Simulation summary

crystal  case  method  remark  In 1s XPS binding energy shift (initial-state approximation) referenced to the mean of all In sites in the defect-free film [eV]  initial-state indium 1s core-electron binding energy minus that of the same atom without the defect [eV]
amorphous multicomponent oxide with In, Ga and Zn cations in a mole ratio of 3:1:1  In atom (bonded to 5 O; 3.67 Å from the defect) at an O vacancy with one H 2.2 Å away (charge -1; as H on metal; the missing O was bonded to 2 In and 1 Zn; the metals nearest to the vacant site are In at 1.6 Å, Zn at 1.7 Å, In at 2.4 Å, Ga at 3.3 Å and In at 3.5 Å)  r2SCAN  not checked against measurements; a learned potential made the glass; it may ionize in a larger cell; metals trap two of the electrons, and in HSE06 such forms are almost never as stable as charge +1; without the cell's charged background, about 0.2 eV higher per unit of positive charge; with the core hole its sign may differ  -0.05  0.07
amorphous indium-gallium oxide (1:5 In:Ga)  In atom (bonded to 5 O; to 6 O without the defect; 2.28 Å from the defect) at an O vacancy (charge +2; the missing O was bonded to 1 In and 2 Ga; nearest metals In at 2.3 Å, Ga at 2.5 Å, Ga at 2.9 Å, Ga at 3.1 Å and Ga at 3.3 Å)  r2SCAN  not checked against measurements; a learned potential made the glass; includes a lasting rearrangement of the glass; without the cell's charged background, about 0.2 eV higher per unit of positive charge; with the core hole its sign may differ  0.25  0.10
amorphous indium-zinc oxide (1:2 In:Zn)  In atom (bonded to 4 O and 1 H; to 4 O without the defect; 1.87 Å from the defect) at an O vacancy holding one H (charge +1; as H on metal; the missing O was bonded to 1 In and 3 Zn; nearest metals Zn at 1.7 Å, In at 1.9 Å, Zn at 2.2 Å, Zn at 2.7 Å and In at 3.3 Å)  r2SCAN  not checked against measurements; a learned potential made the glass; without the cell's charged background, about 0.2 eV higher per unit of positive charge; with the core hole its sign may differ  0.65  0.27
amorphous indium-gallium oxide (2:1 In:Ga)  In atom (bonded to 6 O; 3.40 Å from the defect) at an O vacancy holding one H (charge -1; as H on metal; the missing O was bonded to 2 In and 1 Ga; nearest metals In at 1.9 Å, In at 2.0 Å, Ga at 2.8 Å, In at 3.4 Å and In at 3.4 Å)  r2SCAN  not checked against measurements; a learned potential made the glass; it may ionize in a larger cell; metals trap two of the electrons, and in HSE06 such forms are almost never as stable as charge +1; includes a lasting rearrangement of the glass; without the cell's charged background, about 0.2 eV higher per unit of positive charge; with the core hole its sign may differ  -0.24  -0.04
amorphous In-Ga-Zn oxide (In:Ga:Zn = 4:1:1)  In atom (bonded to 5 O and 1 H; to 6 O without the defect; 1.93 Å from the defect) at an O vacancy holding two H (charge 0; as two H on metals; the missing O was bonded to 3 In and 1 Zn; nearest metals In at 2.2 Å, Zn at 2.2 Å, In at 2.3 Å, In at 2.5 Å and Ga at 3.2 Å)  r2SCAN  not checked against measurements; a learned potential made the glass; with the core hole its sign may differ  -0.04  0.41
amorphous multicomponent oxide with In, Ga and Zn cations in a mole ratio of 3:2:1  In atom (bonded to 5 O; 3.75 Å from the defect) at interstitial H (charge -1; as a hydroxyl; nearest metals Ga at 2.5 Å, In at 2.7 Å, In at 2.9 Å, In at 2.9 Å and In at 3.0 Å)  r2SCAN  not checked against measurements; a learned potential made the glass; it may ionize in a larger cell; metals trap two of the electrons, and in HSE06 such forms are almost never as stable as charge +1; includes a lasting rearrangement of the glass; without the cell's charged background, about 0.2 eV higher per unit of positive charge; with the core hole its sign may differ  0.18  0.21
amorphous indium-gallium oxide (1:2 In:Ga)  In atom (bonded to 6 O; 3.53 Å from the defect) at interstitial H (charge -1; as H on metal; nearest metals Ga at 1.7 Å, Ga at 1.9 Å, In at 3.3 Å, Ga at 3.4 Å and Ga at 3.4 Å)  r2SCAN  not checked against measurements; a learned potential made the glass; usually not the lowest form at this charge; without the cell's charged background, about 0.2 eV higher per unit of positive charge; with the core hole its sign may differ  -0.54  -0.05
amorphous multicomponent oxide with In, Ga and Zn cations in a mole ratio of 2:1:3  In atom (bonded to 6 O; 2.65 Å from the defect) at interstitial H (charge +1; as a hydroxyl; nearest metals Zn at 2.3 Å, Ga at 2.5 Å, Ga at 2.6 Å, In at 2.6 Å and In at 2.9 Å)  r2SCAN  not checked against measurements; a learned potential made the glass; without the cell's charged background, about 0.2 eV higher per unit of positive charge; with the core hole its sign may differ  0.00  0.15
amorphous In-Ga oxide (In:Ga = 3:1)  In atom (bonded to 6 O; 3.59 Å from the defect) at an O vacancy (charge +2; the missing O was bonded to 3 In; nearest metals In at 2.5 Å, In at 2.6 Å, In at 2.9 Å, Ga at 3.1 Å and In at 3.2 Å)  r2SCAN  not checked against measurements; a learned potential made the glass; includes a lasting rearrangement of the glass; without the cell's charged background, about 0.2 eV higher per unit of positive charge; with the core hole its sign may differ  0.15  -0.02
amorphous In-Ga-Zn oxide (In:Ga:Zn = 10:1:1)  In atom (bonded to 6 O; 2.89 Å from the defect) at interstitial H (charge +1; as a hydroxyl; nearest metals In at 2.8 Å, In at 2.9 Å, In at 2.9 Å, In at 3.0 Å and In at 3.0 Å)  r2SCAN  not checked against measurements; a learned potential made the glass; includes a lasting rearrangement of the glass; without the cell's charged background, about 0.2 eV higher per unit of positive charge; with the core hole its sign may differ  -0.53  -0.07
amorphous indium-gallium oxide (1:1 In:Ga)  In atom (bonded to 6 O; 3.59 Å from the defect) at an O vacancy with one H 3.2 Å away (charge -1; as H on metal; the missing O was bonded to 1 In and 2 Ga; the metals nearest to the vacant site are In at 1.7 Å, Ga at 1.7 Å, Ga at 2.2 Å, Ga at 2.6 Å and Ga at 3.5 Å)  r2SCAN  not checked against measurements; a learned potential made the glass; metals trap two of the electrons, and in HSE06 such forms are almost never as stable as charge +1; includes a lasting rearrangement of the glass; without the cell's charged background, about 0.2 eV higher per unit of positive charge; with the core hole its sign may differ  -0.27  -0.04
amorphous In-Zn oxide (In:Zn = 1:1)  In atom (bonded to 6 O; 3.49 Å from the defect) at an O vacancy (charge +2; the missing O was bonded to 2 In and 2 Zn; nearest metals In at 2.1 Å, In at 2.2 Å, Zn at 2.4 Å, Zn at 2.7 Å and Zn at 3.3 Å)  r2SCAN  not checked against measurements; a learned potential made the glass; without the cell's charged background, about 0.2 eV higher per unit of positive charge; with the core hole its sign may differ  -0.45  -0.16
amorphous In-Ga-Zn oxide (In:Ga:Zn = 2:3:1)  In atom (bonded to 4 O; to 5 O without the defect; 2.36 Å from the defect) at an O vacancy (charge 0; the missing O was bonded to 2 In, 1 Ga and 1 Zn; nearest metals Zn at 1.6 Å, Ga at 1.7 Å, In at 2.4 Å, In at 2.6 Å and In at 3.5 Å)  r2SCAN  not checked against measurements; a learned potential made the glass; with the core hole its sign may differ  0.82  0.28
amorphous In-Ga-Zn oxide (In:Ga:Zn = 1:3:2)  In atom (bonded to 5 O; 3.25 Å from the defect) at an O vacancy (charge +2; the missing O was bonded to 2 Ga and 1 Zn; nearest metals Ga at 2.0 Å, Zn at 2.2 Å, Ga at 2.2 Å, Ga at 2.9 Å and Ga at 2.9 Å)  r2SCAN  not checked against measurements; a learned potential made the glass; without the cell's charged background, about 0.2 eV higher per unit of positive charge; with the core hole its sign may differ  0.15  0.18
amorphous multicomponent oxide with In, Ga and Zn cations in a mole ratio of 2:1:2  In atom (bonded to 6 O; to 5 O without the defect; 2.72 Å from the defect) at an O vacancy (charge 0; the missing O was bonded to 2 In and 1 Zn; nearest metals In at 1.9 Å, Zn at 2.3 Å, Zn at 2.6 Å, In at 2.7 Å and Zn at 3.2 Å)  r2SCAN  not checked against measurements; a learned potential made the glass; it may ionize in a larger cell; with the core hole its sign may differ  0.39  0.08
amorphous multicomponent oxide with In, Ga and Zn cations in a mole ratio of 1:4:1  In atom (bonded to 4 O; 2.88 Å from the defect) at an O vacancy holding two H (charge +2; as one H on metal and a hydroxyl; the missing O was bonded to 3 Ga; nearest metals Ga at 1.5 Å, Zn at 2.9 Å, Ga at 3.0 Å, Ga at 3.0 Å and Ga at 3.0 Å)  r2SCAN  not checked against measurements; a learned potential made the glass; includes a lasting rearrangement of the glass; without the cell's charged background, about 0.2 eV higher per unit of positive charge; with the core hole its sign may differ  0.30  -0.08
amorphous indium-zinc oxide (5:1 In:Zn)  In atom (bonded to 6 O; to 5 O without the defect; 3.78 Å from the defect) at an O vacancy (charge 0; the missing O was bonded to 3 In; nearest metals In at 1.5 Å, In at 1.9 Å, In at 2.7 Å, In at 2.8 Å and Zn at 2.9 Å)  r2SCAN  not checked against measurements; a learned potential made the glass; with the core hole its sign may differ  0.51  0.14